3C-SiC (F-43m) with Ga on 1.56% of the C sites (7.6×10²⁰ cm⁻³), periodic array of neutral dopants, at the undoped r2SCAN lattice, no spin-orbit coupling by r2SCAN (remark: not checked against measurements) => theoretical doping-induced band gap change between the host-like band edges 0.133 eV
2H-MoS2 (P63/mmc) with Ta on 12.5% of the Mo sites (2.3×10²¹ cm⁻³), bulk layered crystal, periodic array of neutral dopants, at the undoped r2SCAN+rVV10 lattice, no spin-orbit coupling by LAK on r2SCAN+rVV10 geometries (remark: the same calculation in HSE06 missed its lab check) => theoretical doping-induced band gap change between the host-like band edges -0.143 eV
InP (F-43m) with Bi on 1.56% of the P sites (3.1×10²⁰ cm⁻³), periodic array of neutral dopants, at the undoped r2SCAN+rVV10 lattice, no spin-orbit coupling by r2SCAN (remark: the same calculation in HSE06 missed its lab check) => theoretical doping-induced band gap change between the host-like band edges -0.070 eV
P42/mnm SnO2 with [Hf_Sn] = 1.7×10²¹ cm⁻³ (6.25% of Sn sites), neutral dopants in a periodic supercell, undoped r2SCAN lattice parameters, without SOC by LAK on r2SCAN geometries (remark: the same calculation in HSE06 missed its lab check) => theoretical doping-induced band gap change between the host-like band edges 0.225 eV
heavily arsenic-doped 3C-SiC (F-43m, doping concentration 1.5×10²¹ cm⁻³, 3.12% Si-site substitution), neutral dopants in a periodic supercell, undoped r2SCAN lattice parameters, without SOC by TASK on r2SCAN geometries (remark: the same calculation in HSE06 missed its lab check) => theoretical doping-induced band gap change between the host-like band edges -0.033 eV
Sn-doped 3C-SiC (F-43m, 4.5×10²⁰ cm⁻³, 0.926% of C sites substituted), neutral dopants in a periodic supercell, undoped r2SCAN lattice parameters, without SOC by LAK on r2SCAN geometries (remark: the same calculation in HSE06 missed its lab check; other states lie between the host-like edges) => theoretical doping-induced band gap change between the host-like band edges 0.058 eV
SnO2 (P42/mnm) with Mo on 3.12% of the Sn sites (8.6×10²⁰ cm⁻³), periodic array of neutral dopants, at the undoped r2SCAN lattice, no spin-orbit coupling by r2SCAN (remark: the same calculation in HSE06 missed its lab check; dopant states pin the Fermi level, so the carrier count is an estimate) => theoretical doping-induced band gap change between the host-like band edges 0.111 eV
Si3Ge (P-4m2) with As on 4.17% of the Si sites (1.5×10²¹ cm⁻³), ordered alloy, periodic array of neutral dopants, site beside 2 Si and 2 Ge, at the undoped r2SCAN lattice, site symmetry mm2, no spin-orbit coupling by HSE06 on r2SCAN geometries (remark: this method missed its lab check; another form is close in energy, and other methods may prefer it) => theoretical doping-induced band gap change between the host-like band edges -0.013 eV
Ga-doped Si (Fd-3m, 9.2×10²⁰ cm⁻³, 1.85 at.% substitutional Ga), neutral dopants in a periodic supercell, undoped r2SCAN lattice parameters, without SOC by r2SCAN (remark: the same calculation in HSE06 missed its lab check) => theoretical doping-induced band gap change between the host-like band edges -0.104 eV
heavily gallium-doped 3C-SiC (F-43m, doping concentration 1.5×10²¹ cm⁻³, 3.12% Si-site substitution), neutral dopants in a periodic supercell, undoped r2SCAN lattice parameters, without SOC by r2SCAN (remark: the same calculation in HSE06 missed its lab check) => theoretical doping-induced band gap change between the host-like band edges -0.025 eV
3C-SiC (F-43m) with P on 3.7% of the C sites (1.8×10²¹ cm⁻³), periodic array of neutral dopants, at the undoped r2SCAN lattice, no spin-orbit coupling by TASK on r2SCAN geometries (remark: the same calculation in HSE06 missed its lab check) => theoretical doping-induced band gap change between the host-like band edges -0.186 eV
Sn-doped In2O3 (Ia-3, 9.5×10²⁰ cm⁻³, 3.12% of In sites substituted), periodic supercell, dopant charge state q = 0, site next to 6 O, undoped r2SCAN cell parameters, site point group -3, SOC not included by TASK on r2SCAN geometries (remark: the same calculation in HSE06 missed its lab check; another form is close in energy, and other methods may prefer it) => theoretical doping-induced band gap change between the host-like band edges -0.092 eV
Si3Ge (space group P-4m2) in which B replaces 1.56% of the Ge atoms (1.9×10²⁰ cm⁻³), atomically ordered alloy, neutral dopants on a regular lattice, r2SCAN cell of the dopant-free crystal, SOC off by r2SCAN (remark: the same calculation in HSE06 missed its lab check) => theoretical doping-induced band gap change between the host-like band edges 0.001 eV
P6_3mc ZnO with a substitutional Si_Zn concentration of 8.8×10²⁰ cm⁻³ (2.08% of Zn sites), neutral dopants in a periodic supercell, undoped r2SCAN lattice parameters, without SOC by HSE06 on r2SCAN geometries (remark: this method missed its lab check) => theoretical doping-induced band gap change between the host-like band edges -0.219 eV
Si3Ge (space group P-4m2) in which Al replaces 0.694% of the Si atoms (2.5×10²⁰ cm⁻³), ordered alloy, periodic array of neutral dopants, site beside 2 Si and 2 Ge, at the undoped r2SCAN lattice, site symmetry mm2, no spin-orbit coupling by LAK on r2SCAN geometries (remark: the same calculation in HSE06 missed its lab check; another form is close in energy, and other methods may prefer it) => theoretical doping-induced band gap change between the host-like band edges -0.044 eV
R3m InGaZnO4 with 25% of the Ga atoms replaced by Hf (3.1×10²¹ cm⁻³), layered Ga/Zn ordering, periodically repeated neutral impurities, r2SCAN lattice of the pure host crystal, spin-orbit coupling not included by TASK on r2SCAN geometries (remark: the same calculation in HSE06 missed its lab check) => theoretical doping-induced band gap change between the host-like band edges 0.108 eV